Y<sub>2</sub>AgCu<sub>3</sub> in No. 99 by PBEsol → electronic DOS in a window of about ±0.2 eV centered on the Fermi energy 0.421 states/eV per atom, VRH shear modulus G 27.56 GPa, modulus of elasticity (Hill average) 75.17 GPa, second-order elastic constant C<sub>11</sub> 109.4 GPa, second-order elastic constant C<sub>12</sub> 74.53 GPa, second-order elastic constant C<sub>13</sub> 83.12 GPa
RuB<sub>2</sub> (ruthenium diboride) in No. 59 by MGGAC → electronic DOS in a window of about ±0.2 eV centered on the Fermi energy 0.176 states/eV per atom